CsLa2CuSe3S in Cmcm by r²SCAN+rVV10 → nearest-neighbour bond length d(Cu–S) 2.43 Å, nearest-neighbour bond length d(Cu–Se) 2.46 Å, nearest-neighbour bond length d(La–S) 2.81 Å, nearest-neighbour bond length d(La–Se) 2.96 Å, nearest-neighbour bond length d(Cs–S) 3.47 Å
AgGeF6 in P-1 by r²SCAN → nearest-neighbour bond length d(Ge–F) 1.76 Å, nearest-neighbour bond length d(Ag–F) 2.12 Å
Mg-Au-Zn compound MgAuZn2 in Cmcm by r²SCAN → Zn–Zn nearest-neighbor distance 2.56 Å, nearest-neighbour bond length d(Au–Zn) 2.63 Å, nearest-neighbour bond length d(Mg–Au) 2.70 Å
sodium thallium indium chloride NaTl2InCl4 in P2/m by r²SCAN+rVV10 → nearest-neighbour bond length d(Na–Cl) 2.87 Å, nearest-neighbour bond length d(In–Cl) 3.08 Å, nearest-neighbour bond length d(Tl–Cl) 3.10 Å
Ca-Zn-Ga compound Ca3Zn2Ga9 in Immm by r²SCAN → Ga–Ga nearest-neighbor distance 2.55 Å, nearest-neighbour bond length d(Zn–Ga) 2.59 Å, nearest-neighbour bond length d(Ca–Ga) 3.11 Å
Pr2Sc3Si4 in Pnma by r²SCAN → Si–Si nearest-neighbor distance 2.52 Å, nearest-neighbour bond length d(Sc–Si) 2.76 Å, nearest-neighbour bond length d(Pr–Si) 3.03 Å
Pd-Pt-Au compound Pd5PtAu6 in Immm by r²SCAN → nearest-neighbour bond length d(Pd–Pt) 2.82 Å, Au–Au nearest-neighbor distance 2.83 Å, nearest-neighbour bond length d(Pd–Au) 2.83 Å
V-Au-Al compound V2AuAl in P4/mmm by r²SCAN → nearest-neighbour bond length d(Au–Al) 2.64 Å, V–V nearest-neighbor distance 2.64 Å
Sc6RhGa5 in Cmmm by r²SCAN → nearest-neighbour bond length d(Sc–Rh) 2.83 Å, nearest-neighbour bond length d(Sc–Ga) 2.84 Å
C20H18CoN6O10 in P-1 by r²SCAN+rVV10 → nearest-neighbour bond length d(O–H) 0.98 Å, nearest-neighbour bond length d(C–H) 1.08 Å, nearest-neighbour bond length d(N–H) 1.08 Å, nearest-neighbour bond length d(C–O) 1.22 Å, nearest-neighbour bond length d(C–N) 1.33 Å, C–C nearest-neighbor distance 1.38 Å
CsCl-type SmRh by r²SCAN → nearest-neighbour bond length d(Sm–Rh) 3.01 Å
calcium iron cobalt germanide CaFeCoGe2 in I-4m2 by r²SCAN → nearest-neighbour bond length d(Co–Ge) 2.38 Å, nearest-neighbour bond length d(Fe–Ge) 2.38 Å, nearest-neighbour bond length d(Ca–Ge) 3.12 Å